Computed values

TbPtSi (Pnma)
functional: DFT-r2SCAN
ΔH$_{f}$: -1.29 eV per atom

Ba$_{2}$AlSn$_{3}$ (Cm)
functional: DFT-r2SCAN
ΔH$_{f}$: -0.60 eV per atom

Ba3Ag2Ge2 (C2/m)
functional: DFT-r2SCAN
ΔH$_{f}$: -0.48 eV per atom

Zr$_{2}$FeH$_{5}$ (P4/ncc)
functional: DFT-r2SCAN
ΔH$_{f}$: -0.42 eV per atom

SiH2Br6 (C2/c)
functional: r2SCAN+rVV10
ΔH$_{f}$: -0.60 eV per atom

Ra$_{2}$Ca$_{2}$Bi$_{2}$O (I4/mmm)
functional: r2SCAN+rVV10
ΔH$_{f}$: -1.71 eV per atom

Y2Ir3Ge4 (Cmce)
functional: DFT-r2SCAN
ΔH$_{f}$: -0.80 eV per atom

Ag$_{3}$Al$_{4}$ (R$\bar{3}$m)
functional: DFT-r2SCAN
ΔH$_{f}$: -0.02 eV per atom

Zr$_{4}$PdC$_{2}$ (Cmcm)
functional: DFT-r2SCAN
ΔH$_{f}$: -0.79 eV per atom

RuBrCl$_{6}$ (C2/c)
functional: r2SCAN+rVV10
ΔH$_{f}$: -0.52 eV per atom

Rb3NaMn2O8 (P-3m1)
functional: r2SCAN+U
ΔH$_{f}$: -1.67 eV per atom

CeBe$_{13}$ (Fm$\bar{3}$c)
functional: DFT-r2SCAN
ΔH$_{f}$: -0.16 eV per atom